r2SCAN+rVV10 run on Ge3SiC4 in P-6m2, +2% uniaxial strain along [11-20], other dimensions held finished: average nearest-neighbor distance = 1.849 Å, min. Si–1NN distance = 1.846 Å, first-shell Si bond distance (max.) = 1.862 Å
rVV10 run on NpO2F2 in R-3m, +1% uniaxial strain along [11-20] finished: minimum optical phonon frequency ω_min at the Γ point (imaginary modes negative) = 84.49 cm-1
DFT-LDA run on Li2PbMnCl6 in P-1, spins parallel finished: V/N = 22.3 Å^3/atom
PBEsol+DMFT run on TiMnFePt in Pmmm finished: maximum PM-phase persistent d-shell moment = 3.143 μB, instantaneous d-shell moment (maximum over sites) = 3.394 μB
DFT (r2SCAN) run on MgZn2InGaO6 in Pm, +0.5% biaxial strain in the (001) plane finished: a = 5.768 Å, unit-cell parameter b = 3.323 Å, lattice parameter c = 13.85 Å, mass density = 5.499 g/cm3, average nearest-neighbor distance = 1.969 Å, min. In–1NN distance = 2.003 Å
DFT (r2SCAN) run on Ag2AlInO4 in P2/m finished: theoretical VBM–CBM gap = 1.23 eV
hybrid DFT (HSE06) run on NaBa2Sr2B3N6 in Fmmm finished: conduction-band effective mass = 0.39 m_e
DFT (PBEsol) run on Fe5Co2Pt in R3m, +4.5% biaxial strain in the (0001) plane finished: electronic density of states near the Fermi level (within about 0.2 eV) = 0.982 states/eV per atom, near-EF spin polarization = -68.12 %, highest spin moment of any atom = 2.797 μB, energy difference ΔE with respect to the unstrained lattice = 58.65 meV/atom, ⟨σ∥⟩ (tension positive) = 16.39 GPa
hybrid DFT (HSE06) run on Ca2SnN2 in C2/m finished: minimum optical phonon frequency ω_min at the Γ point (imaginary modes negative) = -167.5 cm-1
DFT-LDA run on Tl2Te5 in C2/c (remark: doubtful: it includes the strain energy of another functional's geometry) finished: ΔHf = 0.03 eV/atom
DFT (PBEsol) run on CsAgF6 in R-3 (remark: doubtful) finished: directionally averaged hole effective mass (harmonic mean) = 5.729 m_e
DFT (r2SCAN) run on Na3Ba3Sb2Bi in P-62m, +3.6% shear strain between [11-20] and [0001] finished: directionally averaged hole effective mass (harmonic mean) = 0.286 m_e, energy difference ΔE with respect to the unstrained lattice = 3.427 meV/atom, tangential stress = 0.845 GPa